Simulation summary

## oxygen vacancy with F added, close to the interface between Al2O3 and Ga-terminated GaAs(001), 0.1 Å into the amorphous Al2O3 from interface 1, the upper cation-terminated (001) face of GaAs against Al2O3
HSE results
remark: one site in one model; includes a wider rearrangement of the stack; a lower structure may be missing; not checked against measurements
F binding energy (positive if bound) relative to interstitial F 5.5 Å into amorphous Al2O3, Fermi level at the VBM of GaAs: 0.81 eV
F binding energy, EF at the center of the GaAs band gap, reference interstitial F 5.5 Å into amorphous Al2O3, positive when bound: 0.81 eV
EB for F relative to F_i 5.5 Å into a-Al2O3 (EF at GaAs CBM, EB > 0 bound): 0.99 eV